According to r2SCAN+rVV10, NaIBr4 [#15] has a volume of 34 Å³/atom.
According to r²SCAN, La2GaGe [#38] has a volume of 28 Å³/atom.
According to r2SCAN+rVV10, CrSnTe4 [#74] has a volume of 30 Å³/atom.
According to r²SCAN, VOs [Pm-3m] has a volume of 14 Å³/atom.
According to r2SCAN+U, BaFe2Nb2(PO4)6 [#146] has a volume of 14 Å³/atom.
At the r2SCAN+U level, MnGeF4 [#15] shows a volume of 14 Å³/atom.
According to r²SCAN, NiZr2Se4 [#12] has a volume of 21 Å³/atom.
At the r2SCAN+U level, Li2MgPuO4 [#119] shows a volume of 11 Å³/atom.